Simulation summary

## SrPt2Cd4 in No. 136, nickel dopant on a platinum site, 1 in 8
DFT-PBEsol results
density of states within about 0.4 eV of the Fermi level: 0.381 states/eV per atom

## GaAlAs2 in Cm, neutral As-on-Ga antisite, 40-atom cell
DFT-HSE06 results
density of states within about 0.4 eV of the Fermi level: 0.287 states/eV per atom

## PbRuO3 in No. 186
DFT-r2SCAN results
density of states within about 0.4 eV of the Fermi level: 0.571 states/eV per atom

## TiMo3Se7Te in No. 1, chlorine dopant on a selenium site (site 3 of 7), 1 in 14
OFR2 results
density of states within about 0.4 eV of the Fermi level: 0.381 states/eV per atom

## CuIr3In8 in No. 221
DFT-HSE06 results
density of states within about 0.4 eV of the Fermi level: 0.398 states/eV per atom
highest zone-centre vibration of the computed cell: 171.7 cm⁻¹
energy of mixing from IrIn2 and CuIn2 in the Fm-3m structure: -9.172 meV/atom

## Nb6NiAu in No. 200
GAM results
density of states within about 0.4 eV of the Fermi level: 1.211 states/eV per atom

## FeAg3F7 in No. 65, neutral vacancy on the fluorine sublattice (4-fold site), 33-atom cell
DFT-HSE06 results
remark: not the ground state
density of states within about 0.4 eV of the Fermi level: 0.095 states/eV per atom
spin polarisation near the Fermi level: 81.70 %
net spin moment of the cell: 13 μB
largest spin moment on one atom: 4.254 μB

## Ta6WC7 in No. 12, neutral vacancy on the tungsten sublattice, 56-atom cell
optB88-vdW results
density of states within about 0.4 eV of the Fermi level: 0.308 states/eV per atom

## Ba4Ag3Ga in No. 25, neutral vacancy on the barium sublattice (next to 6 Ag and 1 Ga), 32-atom cell
DFT-r2SCAN results
density of states within about 0.4 eV of the Fermi level: 0.753 states/eV per atom

## TaPd6Te in No. 123
HISS results
density of states within about 0.4 eV of the Fermi level: 0.327 states/eV per atom

## Ni4AuGa3 in No. 123, neutral vacancy on the gold sublattice, 32-atom cell
DFT-PBEsol results
density of states within about 0.4 eV of the Fermi level: 0.514 states/eV per atom

## ZrNbVGe6 in P2
DFT-r2SCAN results
density of states within about 0.4 eV of the Fermi level: 0.333 states/eV per atom
energy of mixing from Zr2VGe6 and Nb2VGe6 in the C222 structure: -3.837 meV/atom

## HfNbN2 in No. 57
DFT-r2SCAN results
density of states within about 0.4 eV of the Fermi level: 0.297 states/eV per atom

## TaNi3 in No. 166
DFT-HSE06 results
density of states within about 0.4 eV of the Fermi level: 0.283 states/eV per atom

## LaMnRuP2 in No. 119, neutral phosphorus interstitial, 25-atom cell
optB86b-vdW results
density of states within about 0.4 eV of the Fermi level: 0.630 states/eV per atom

## Hf2CN in No. 160, neutral vacancy on the carbon sublattice, 28-atom cell
vdW-DF3-opt1 results
density of states within about 0.4 eV of the Fermi level: 0.422 states/eV per atom

## TaWSi in Pnma, Mo substituting for Ta, 1 in 8
DFT-HSE06 results
remark: doubtful: the cell isn't fully relaxed
density of states within about 0.4 eV of the Fermi level: 0.466 states/eV per atom

## UAs in Fm-3m, neutral U interstitial, 32-atom cell
DFT-PBEsol results
density of states within about 0.4 eV of the Fermi level: 2.712 states/eV per atom
spin polarisation near the Fermi level: 57.50 %
net spin moment of the cell: 28.84 μB
largest spin moment on one atom: 1.866 μB

## Ba3Sr3AgZn2 in No. 157
DFT-HSE06 results
density of states within about 0.4 eV of the Fermi level: 1.046 states/eV per atom

## BaPdGa6 in No. 123
DFT-PBEsol results
density of states within about 0.4 eV of the Fermi level: 0.317 states/eV per atom

## cubic niobium-three-tin, germanium dopant on a niobium site, 1 in 24
DFT (LDA) results
density of states within about 0.4 eV of the Fermi level: 0.968 states/eV per atom

## Co3Ni4Al7 in No. 99
DFT-HSE06 results
density of states within about 0.4 eV of the Fermi level: 0.244 states/eV per atom

## NbAu2Zn3 in No. 123, neutral vacancy on the zinc sublattice (next to 8 Au and 4 Zn), 24-atom cell
DFT-HSE06 results
density of states within about 0.4 eV of the Fermi level: 0.360 states/eV per atom

## V3Al2C in No. 213, cadmium dopant on an aluminum site, 1 in 8
MS-PBEl results
density of states within about 0.4 eV of the Fermi level: 0.489 states/eV per atom

## YSc2Pd4Zn in R-3m, La substituting for Y, 1 in 4
DFT-HSE06 results
density of states within about 0.4 eV of the Fermi level: 0.504 states/eV per atom

## LaAu4Sb in F-43m, neutral La vacancy, 24-atom cell
DFT-r2SCAN results
density of states within about 0.4 eV of the Fermi level: 0.358 states/eV per atom

## SrRuSn3 in No. 107
optB88-vdW results
remark: doubtful: a reported test of magnetic order or of stability may not show what is said of it
density of states within about 0.4 eV of the Fermi level: 0.643 states/eV per atom

## WV3SeTe7 in R3m
DFT-HSE06 results
remark: doubtful: the cells may be in different spin or electronic states, so their differences needn't come from the stated change
density of states within about 0.4 eV of the Fermi level: 0.170 states/eV per atom
spin polarisation near the Fermi level: 18.86 %
largest spin moment on one atom: 1.467 μB

## VZn3Ga3 in No. 166, aluminum dopant on a zinc site, 1 in 12
DFT-r2SCAN results
density of states within about 0.4 eV of the Fermi level: 0.308 states/eV per atom

## YNi3Cu2 in No. 191, cobalt dopant on a nickel site, 1 in 18
DFT-PBEsol results
density of states within about 0.4 eV of the Fermi level: 0.812 states/eV per atom
spin polarisation near the Fermi level: -8.39 %
net spin moment of the cell: 1.462 μB
largest spin moment on one atom: 1.029 μB

## MgCr5Se8 in F-43m
optB88-vdW results
remark: doubtful: the average over energy may be far from the value at the Fermi level itself, and can even change the other way
density of states within about 0.4 eV of the Fermi level: 0.304 states/eV per atom

## ZrTiSe3Te in No. 156
HSE12s results
remark: doubtful
density of states within about 0.4 eV of the Fermi level: 0.145 states/eV per atom